Computed values

| Crystal | Symmetry | Case | Theory | Remark | Result |
|---|---|---|---|---|---|
| BaBiK | P63/mmc | (11-20) surface plane, 12.1 Å thin film | HSE12s | - | calculated band gap 0.2 eV |
| Cd2S2TeZn | Cm | (010) surface plane, 4.1 Å thin film | BEEF-vdW | - | IP 6.0 eV |
| CoFeSi2Sr | I-4m2 | (100) surface plane, 5.9 Å thin film | PBEsol+SOC | - | work function φ 3.8 eV |
| Ag5Pd2 | C2/m | point defect Pb(Ag) (site 1 of 3), 1-in-20 replacement | HSE06 | doubtful: it includes the strain energy of another functional's geometry | ΔE_sub -0.2 eV |
| Ge3OY5 | P63/mcm | point defect Cl(O), 1-in-4 replacement | WC | - | mean density of states in a window of roughly ±0.4 eV centred on EF 0.489 states/eV per atom |
| A15 IrMo3 | - | point defect Ga(Ir), 1-in-8 replacement | HISS | - | mean density of states in a window of roughly ±0.4 eV centred on EF 0.759 states/eV per atom |
| AsCu2SbSr | P4/nmm | - | HSE06 | - | mean density of states in a window of roughly ±0.4 eV centred on EF 0.287 states/eV per atom |
| Cd3Hg2Te6Zn | Pm | point defect Va(Hg)× (site 2 of 2), 24-atom simulation cell | optB88-vdW | - | calculated largest gap near EF 0.523 eV; calculated HOMO-LUMO gap 0.000 eV |
| AlNiS2 | I-42d | - | r2SCAN | - | formation energy -0.9 eV atom⁻¹ |
| KNa2Sb | Fm-3m | (110) surface, 10.9 Å film | HSE06 | - | IP 3.4 eV |
| CrRhAs | P31m | Mo substituting for Cr, 1 in 9 | r2SCAN | not the ground state | unit-cell parameter a 6.453 Å; c lattice constant 3.756 Å; mean dopant–neighbour distance over the 11 closest atoms 2.841 Å; relative variation of the volume per atom -0.165 % |
| Bi2S3 | P-1 | neutral S vacancy (2-fold site), 30-atom cell, Bi-rich | r2SCAN | - | ΔEf 1.0 eV |
| stannite Cu2GeHgS4 | - | - | PBEsol+D3 | - | calculated HOMO-LUMO gap 0.027 eV |
| IrNb6W | Amm2 | point defect H(i)×, 32-atom simulation cell | r2SCAN | - | largest atomic shift in the host crystal 0.061 Å |
| Ba3CaFe2O9 | P-3m1 | point defect Ca(Ba)× (site 1 of 2), 30-atom cell, chemical potentials of the pure elements | HSE06 | doubtful: it includes the strain energy of another functional's geometry | ΔEf 0.4 eV |
| CN3Nb2Ti2 | C2/m | point defect O(N) (next to 3 Nb and 3 Ti), x_O = 16.7% | r2SCAN+SOC | - | mean density of states in a window of roughly ±0.4 eV centred on EF 0.346 states/eV per atom |